O vacancy with 2 N in place of 2 O beside it near the interface of amorphous Al2O3 on β-Ga2O3(-201), 1.1 Å deep in a-Al2O3, measured from interface 1 by DFT-r2SCAN (remark: one site in one model; one charge is only metastable; the same calculation in HSE06 missed its lab check) → transition level above valence band of β-Ga2O3 (-1/-2) 3.86 eV
H interstitial in the interfacial region of amorphous SiO2 on the (010) surface of β-Ga2O3, d = 1.6 Å from interface 2 into a-SiO2, bonding: 1 O (q = +1), 1 Ga (q = -1) by TASK (remark: one site in one model; its depth differs with its charge; the same calculation in HSE06 missed its lab check) → transition level above valence band of β-Ga2O3 (+1/-1) 3.05 eV